Simulation summary

[SCAN] B2 AgF, -1% biaxial strain parallel to (001) (remark: doubtful): density of states within about 0.2 eV of the Fermi level = 0.058 states/eV per atom
[DFT (PBEsol)] Fe-Co-Ni compound FeCoNi (space group Imm2, no. 44), ε_[100] = -1%, uniaxial: density of states within about 0.2 eV of the Fermi level = 1.121 states/eV per atom, mean Fermi velocity = 2.484 10⁵ m/s, spin polarisation near the Fermi level = -64.79 %, largest spin moment on one atom = 2.477 μB, energy relative to the unstrained cell = 0.837 meV/atom, uniaxial stress, positive in tension = -2.461 GPa
[DFT (PBEsol)] perovskite NaMoO3 (remark: doubtful): density of states within about 0.2 eV of the Fermi level = 0.201 states/eV per atom
[DFT (PBEsol)] Co-Pt-Pd-Ni compound CoPtPdNi (space group P4mm, no. 99): density of states within about 0.2 eV of the Fermi level = 1.174 states/eV per atom, mean Fermi velocity = 3.206 10⁵ m/s, spin polarisation near the Fermi level = -63.69 %, largest spin moment on one atom = 1.960 μB
[WC] SnGe6Si (space group R3m), -1% biaxial strain in the (11-20) plane: density of states within about 0.2 eV of the Fermi level = 0.027 states/eV per atom, energy relative to the unstrained cell = 1.931 meV/atom, mean in-plane stress, positive in tension = -1.337 GPa
[revPBE] Ag-Sn compound AgSn2 (space group Fm-3m, no. 225) (remark: doubtful): density of states within about 0.2 eV of the Fermi level = 0.578 states/eV per atom, mean Fermi velocity = 9.906 10⁵ m/s
[r2SCAN meta-GGA] SiC (space group I-4m2), +1% biaxial strain in the (001) plane: density of states within about 0.2 eV of the Fermi level = 0.245 states/eV per atom, mean in-plane stress, positive in tension = 1.090 GPa
[r2SCAN meta-GGA] Nb2S5 (niobium sulfide) (space group I4/mmm, no. 139), at p = 7.5 GPa: density of states within about 0.2 eV of the Fermi level = 0.345 states/eV per atom